Computed values

When Ru2AuAl3 (Cmmm) is calculated with DFT (r2SCAN), the density of electronic states at ε_F is 0.17 per eV per atom.
We ran DFT (r2SCAN) on V2WCr6 (R-3) and found that its abs(m_spin) on V (SOC) is 1.26 Bohr magnetons, its abs(m_spin) on W (SOC) is 0.62 Bohr magnetons and its abs(m_spin) on Cr (SOC) is 2.13 Bohr magnetons.
We ran r2SCAN+rVV10 on AmIBr (Pnma) and found that its spin splitting between the valence band edges is 2.45 eV and its onset of opposite-spin states above the bottom of the conduction band is 0.49 eV.
We ran DFT (r2SCAN) on Ba2RhAuGa (P4/nmm) and found that its Fermi-level DOS including spin-orbit effects is 0.47 per eV per atom.
When Ti3IrSe8 (R-3m) is calculated with r2SCAN+rVV10, the number of electrons in occupied 3d states per Ti atom is 2.7, the Ti 3d-band center vs. E_F (occupied states) is -2.80 eV, the number of electrons in occupied 5d states per Ir atom is 7.6, the Ir 5d-band center vs. E_F (occupied states) is -3.04 eV, the number of electrons in occupied 4p states per Se atom is 4.4 and the Se 4p-band center vs. E_F (occupied states) is -3.00 eV.
When Cs2La2TeS3 (P3m1) is calculated with r2SCAN+rVV10, the basal-plane hole effective mass is 0.85 m_e.
We ran DFT (r2SCAN) on Pt8Sn (I4/mmm) and found that its Fermi-level DOS including spin-orbit effects is 0.91 per eV per atom.
When MgHgPtO4 (Imma) is calculated with DFT (r2SCAN), the VB1–VB2 splitting is 0.00 eV.
We ran DFT (r2SCAN) on Ca2InGa (P4/mmm) and found that its imaginary part of the interband dielectric function at 3 eV is 8.6 and its imaginary part of the interband dielectric function at 5 eV is 4.2.
We ran DFT (r2SCAN) on Sr3CaTa2O9 (P21/c) and found that its n-type DOS effective mass is 1.4 m_e, its effective DOS N_c (T = 300 K) is 4e+19 per cm³, its energy separation between the two lowest conduction bands is 0.00 eV, its hole eff. mass is 14 m_e, its density-of-states mass m_d* for holes is 14 m_e and its 300 K effective density of valence-band states N_V is 1.3e+21 per cm³.
We ran DFT (r2SCAN) on Ag3IrF7 (Cm) and found that its nearest-neighbour Ir–F distance is 1.92 Å and its nearest-neighbour Ag–F distance is 2.20 Å.
When PuSbO5 (C2/c) is calculated with r2SCAN+U, the abs(m_spin) on Pu (SOC) is 2.52 Bohr magnetons.
When Co2Rh3Pt3 (Pmmm) is calculated with DFT (r2SCAN), the N_3d(E_F) of Co in states/(eV·Co atom) is 0.78, the N_4d(E_F) of Rh in states/(eV·Rh atom) is 0.95 and the N_5d(E_F) of Pt in states/(eV·Pt atom) is 0.58.
When Ti2Ta4Nb5 (P-1) is calculated with DFT (r2SCAN), the Fermi-level DOS including spin-orbit effects is 1.36 per eV per atom and the E_coh (SOC) is 6.45 eV atom⁻¹.
We ran DFT (r2SCAN) on La3Fe2Sn7 (Cmmm) and found that its heat of formation is -0.48 eV atom⁻¹.
When Ce3YN4 (Cmmm) is calculated with DFT (r2SCAN), the CIELAB lightness L* is 64, the CIE a* is -12, the b* is 12 and the CIELAB chroma is 17.
When Na6ZnSi2 (C2/m) is calculated with DFT (r2SCAN), the number of electrons in occupied 3d states per Zn atom is 10, the centre of gravity of the occupied Zn 3d states with respect to the top of the valence band is -7.49 eV, the number of electrons in occupied 3p states per Si atom is 4.1 and the centre of gravity of the occupied Si 3p states with respect to the top of the valence band is -1.50 eV.
When NaB13C2 (Imma) is calculated with DFT (r2SCAN), the VB1–VB2 splitting is 0.34 eV.
When NbV2Ir3 (P4/mmm) is calculated with DFT (r2SCAN), the mean imaginary dielectric constant ε₂ due to interband transitions at wavelengths of 800 to 2500 nm is 30.
When LaGaTeO6 (P-31c) is calculated with hybrid DFT (HSE06), the calculated direct band gap is 5.35 eV, the calculated SOC-corrected band gap is 5.28 eV and the calculated lowest direct bandgap including spin-orbit interaction is 5.33 eV.
We ran DFT (r2SCAN) on La2SnO5 (Pbam) and found that its shear modulus of elasticity is 69.2 GPa, its Young's modulus E is 181 GPa, its Poisson's ratio ν is 0.31, its theoretical density is 7.26 g/cc, its bulk modulus is 156 GPa and its universal anisotropy factor A_U is 0.31.
When SnIr2Se5 (P2/m) is calculated with r2SCAN+rVV10, the centre of gravity of the occupied Se 4p states with respect to the top of the valence band is -3.68 eV.
We ran r2SCAN+rVV10 on BaIn2Br6 (R3) and found that its nearest-neighbour In–Br distance is 2.67 Å and its nearest-neighbour Ba–Br distance is 3.25 Å.
When K2CeUN4 (P2/m) is calculated with DFT (r2SCAN), the heat of formation is -1.18 eV atom⁻¹.
When Ru3AuAl4 (Pmmm) is calculated with DFT (r2SCAN), the avg. Bader charge (Ru) is -2.16 e, the avg. Bader charge (Au) is -1.73 e and the avg. Bader charge (Al) is 2.05 e.
We ran DFT (r2SCAN) on Sr2Au3Zn4Sn (P-4m2) and found that its reflectivity for light of wavelength 450 nm is 68 %, its reflectivity for light of wavelength 550 nm is 71 %, its reflectivity for light of wavelength 633 nm is 67 % and its reflectivity for light of wavelength 650 nm is 67 %.
When Ni6InTe2 (I4mm) is calculated with DFT (r2SCAN), the net spin moment is 0.00 μB per atom.
When Ca3Ir2Zn3 (Cmcm) is calculated with DFT (r2SCAN), the heat of formation is -0.42 eV atom⁻¹.
We ran DFT (r2SCAN) on Zr3WMn8 (P1) and found that its net μ_spin (SOC) is 4.74 μB per formula unit.
When AgSiF6 (P-1) is calculated with DFT (r2SCAN), the elastic constant C44 is 31.2 GPa, the elastic constant C55 is 31.7 GPa, the elastic constant C66 is 20.6 GPa, the elastic constant C14 is -14.7 GPa, the elastic constant C15 is 8.9 GPa and the elastic constant C16 is 1.6 GPa.
We ran DFT (r2SCAN) on Y2Pt2Cu (Immm) and found that its number of electrons in occupied 4d states per Y atom is 2.0, its Y 4d-band center vs. E_F (occupied states) is -2.89 eV, its number of electrons in occupied 5d states per Pt atom is 9.0, its Pt 5d-band center vs. E_F (occupied states) is -3.80 eV, its number of electrons in occupied 3d states per Cu atom is 9.7 and its Cu 3d-band center vs. E_F (occupied states) is -2.76 eV.
We ran DFT (r2SCAN) on K2ThF6 (Immm) and found that its average Bader volume per K atom is 18.9 Å^3, its average Bader volume per Th atom is 17.4 Å^3 and its average Bader volume per F atom is 16.1 Å^3.